{"formula": "Ru3 Sn1 Zn2", "sg": "P-3m1", "xc": "PET-OMat-S (machine-learned potential)", "shear modulus (Hill average) [GPa]": 66.75, "Young's modulus (Hill average) [GPa]": 177.8, "elastic constant C11 [GPa]": 293.8, "elastic constant C12 [GPa]": 128.8, "elastic constant C13 [GPa]": 108.8, "elastic constant C33 [GPa]": 309.4}
{"formula": "NaLuTe2", "sg": "R-3m", "xc": "PET-OMAD-S+D3(BJ) (machine-learned potential)", "shear modulus (Hill average) [GPa]": 19.05, "Young's modulus (Hill average) [GPa]": 48.52, "elastic constant C11 [GPa]": 65.65, "elastic constant C12 [GPa]": 19.12, "elastic constant C13 [GPa]": 23.99, "elastic constant C33 [GPa]": 56.16}